Computed values

## reaction IrO(g) → Ir(g) + O(g)
B2GP-PLYP-D3(BJ)//ωB97X-D3(BJ) results
remark: not checked against measurements; includes a large, rough spin-orbit shift; a ground state's spin is unsure
bond dissociation energy at 0 K: 4.80 eV

## gas-phase dissociation GaMe(NHMe) → GaMe + NHMe
ωB97M-V//ωB97X-D3(BJ) results
remark: not checked against measurements
bond dissociation energy at 0 K: 1.73 eV

## VCl₃(NCO)(g) dissociating to VCl₃(g) and NCO(g)
PBE0-D3(BJ)//ωB97X-D3(BJ) results
remark: not checked against measurements
bond dissociation energy at 0 K: 3.21 eV

## the gas-phase dissociation SbH2Me → SbH2 + CH3
PBE0-D3(BJ)//ωB97X-D3(BJ) results
remark: not checked against measurements
bond dissociation energy at 0 K: 2.36 eV

## gas-phase dissociation BH2(NHMe) → BH2 + NHMe
B2GP-PLYP-D3(BJ)//ωB97X-D3(BJ) results
remark: not checked against measurements
bond dissociation energy at 0 K: 5.79 eV

## SbCl₂(NCO)(g) dissociating to SbCl₂(g) and NCO(g)
B2GP-PLYP-D3(BJ)//ωB97X-D3(BJ) results
remark: not checked against measurements
bond dissociation energy at 0 K: 3.47 eV

## gas-phase dissociation Co(MeCp)(CO)2 → Co(MeCp)(CO) + CO
B2GP-PLYP-D3(BJ)//ωB97X-D3(BJ) results
remark: not checked against measurements; the double hybrid and the other functionals disagree; spin-contaminated
bond dissociation energy at 0 K: 2.70 eV

## gas-phase dissociation WCl5(NHMe) → WCl5 + NHMe
ωB97M-V//ωB97X-D3(BJ) results
remark: not checked against measurements
bond dissociation energy at 0 K: 2.03 eV

## gas-phase dissociation GaMe2(O2CH) → GaMe2 + O2CH
ωB97M-V//ωB97X-D3(BJ) results
remark: not checked against measurements
bond dissociation energy at 0 K: 5.12 eV

## the gas-phase dissociation BiPh → Bi + Ph
PBE0-D3(BJ)//ωB97X-D3(BJ) results
remark: not checked against measurements
bond dissociation energy at 0 K: 2.29 eV

## Si₅H₁₂(g) dissociating to Si(SiH₃)₃(g) and SiH₃(g)
B2GP-PLYP-D3(BJ)//ωB97X-D3(BJ) results
remark: not checked against measurements
bond dissociation energy at 0 K: 3.10 eV

## gas-phase dissociation tmeda → (CH3)2NCH2CH2N(CH2)CH3 + H, parent molecule: tetramethylethylenediamine
r2SCAN-D4//ωB97X-D3(BJ) results
remark: not checked against measurements
bond dissociation energy at 0 K: 3.68 eV

## Cl atom loss from gaseous GaCl₂ to form GaCl
PBE0-D3(BJ)//ωB97X-D3(BJ) results
remark: not checked against measurements
bond dissociation energy at 0 K: 2.11 eV

## the gas-phase dissociation Ti(MeCp)Br3 → Ti(MeCp)Br2 + Br
ωB97M-V//ωB97X-D3(BJ) results
remark: not checked against measurements
bond dissociation energy at 0 K: 2.68 eV

## I atom loss from gaseous GaI₃ to form GaI₂
CCSD(T)//ωB97X-D3(BJ) results
remark: not checked against measurements
bond dissociation energy at 0 K: 2.77 eV

## Br atom loss from gaseous SnH₂Br to form SnH₂
B2GP-PLYP-D3(BJ)//ωB97X-D3(BJ) results
remark: not checked against measurements
bond dissociation energy at 0 K: 2.31 eV

## gas-phase dissociation SnCl(OEt) → SnCl + OEt
ωB97M-V//ωB97X-D3(BJ) results
remark: not checked against measurements; a structure keeps a stray imaginary mode
bond dissociation energy at 0 K: 3.38 eV

## gas-phase dissociation n-C3F7I → n-C3F7 + I, parent molecule: heptafluoro-1-iodopropane
B2GP-PLYP-D3(BJ)//ωB97X-D3(BJ) results
remark: not checked against measurements
bond dissociation energy at 0 K: 2.10 eV

## the gas-phase dissociation SiHMe2Cl → SiHMe2 + Cl
CCSD(T)//ωB97X-D3(BJ) results
remark: not checked against measurements
bond dissociation energy at 0 K: 4.92 eV

## the gas-phase dissociation MgH(OH) → Mg(OH) + H
PBE0-D3(BJ)//ωB97X-D3(BJ) results
remark: not checked against measurements
bond dissociation energy at 0 K: 2.79 eV

## gas-phase dissociation SeH(NMe2) → SeH + NMe2
PBE0-D3(BJ)//ωB97X-D3(BJ) results
remark: not checked against measurements
bond dissociation energy at 0 K: 1.95 eV

## the gas-phase dissociation MoO2MeCl → MoO2Me + Cl
ωB97M-V//ωB97X-D3(BJ) results
remark: not checked against measurements
bond dissociation energy at 0 K: 4.46 eV

## the gas-phase dissociation Ti(NMe2)2(OH)2 → Ti(NMe2)(OH)2 + NMe2
ωB97M-V//ωB97X-D3(BJ) results
remark: not checked against measurements
bond dissociation energy at 0 K: 2.92 eV

## gas-phase dissociation Et2S2 → CH3CHSSCH2CH3 + H, parent molecule: diethyl disulfide
B2GP-PLYP-D3(BJ)//ωB97X-D3(BJ) results
remark: not checked against measurements
bond dissociation energy at 0 K: 3.90 eV

## Cl atom loss from gaseous SnCl₃Br to form SnCl₂Br
B2GP-PLYP-D3(BJ)//ωB97X-D3(BJ) results
remark: not checked against measurements
bond dissociation energy at 0 K: 3.46 eV

## Cl atom loss from gaseous CH₃CCl₃ to form CH₃CCl₂, parent molecule: 1,1,1-trichloroethane
r2SCAN-D4//ωB97X-D3(BJ) results
remark: not checked against measurements
bond dissociation energy at 0 K: 2.93 eV

## the gas-phase dissociation WSCl3 → WCl3 + S
PBE0-D3(BJ)//ωB97X-D3(BJ) results
remark: not checked against measurements
bond dissociation energy at 0 K: 4.90 eV

## gas-phase dissociation RhCp(OH2) → RhCp + H2O
PBE0-D3(BJ)//ωB97X-D3(BJ) results
remark: not checked against measurements
bond dissociation energy at 0 K: 0.54 eV

## SiCl₂(CO)(g) dissociating to SiCl₂(g) and CO(g)
ωB97M-V//ωB97X-D3(BJ) results
remark: not checked against measurements
bond dissociation energy at 0 K: 0.06 eV

## Cl atom loss from gaseous LaCl₂(SH) to form LaCl(SH)
CCSD(T)//ωB97X-D3(BJ) results
remark: not checked against measurements
bond dissociation energy at 0 K: 5.30 eV

## gas-phase dissociation WO2Me2 → W(O)Me2 + O
B2GP-PLYP-D3(BJ)//ωB97X-D3(BJ) results
remark: not checked against measurements; a ground state's spin is unsure
bond dissociation energy at 0 K: 7.93 eV

## H atom loss from gaseous GeH₃(NCO) to form GeH₂(NCO)
r2SCAN-D4//ωB97X-D3(BJ) results
remark: not checked against measurements
bond dissociation energy at 0 K: 3.38 eV